1. BaAlO(BO3) (space group P-6): r²SCAN+rVV10 bulk modulus K 134 GPa
2. Ca[B(OH)4]2·2H2O (space group P2/c): r²SCAN+rVV10 bulk modulus K 39 GPa
3. rhombohedral Fe₁₇Y₂: r2SCAN meta-GGA bulk modulus K 136 GPa
4. rhombohedral ScLiSe₂ (space group R3̄m): r2SCAN meta-GGA bulk modulus K 49 GPa
5. cubic ReW₃ (space group Fm3̄m): r2SCAN meta-GGA bulk modulus K 338 GPa
6. rhombohedral CrCaF₆ (space group R3̄): r²SCAN+U bulk modulus K 12 GPa
7. trigonal Ga₂Ti₆N (space group P3̄m1): r2SCAN meta-GGA bulk modulus K 139 GPa
8. hexagonal AlCa₃Na₃As₄ (space group P6₃mc): r2SCAN meta-GGA bulk modulus K 40 GPa